Calculated properties

When Fe2GeSi [P4/mmm] is calculated with DFT-r2SCAN, the imaginary part of the interband dielectric function at 0.5 eV is 30, the imaginary part of the interband dielectric function at 0.75 eV is 16, the imaginary part of the interband dielectric function at 1 eV is 18, the imaginary part of the interband dielectric function at 1.25 eV is 18, the imaginary part of the interband dielectric function at 1.5 eV is 19 and the imaginary part of the interband dielectric function at 2 eV is 27.